1. Ni3IrCo4 in C222: DFT-PBEsol (remark: doubtful: it relaxed to a cell whose proportions differ from the given one's by over 8%) energy of mixing from IrCo and NiCo in the I41/amd structure 18.43 meV/atom, Poisson's ratio (Hill average) 0.283, longitudinal speed of sound in a polycrystal 5.958 km/s, transverse speed of sound in a polycrystal 3.275 km/s, elastic Debye temperature 489.5 K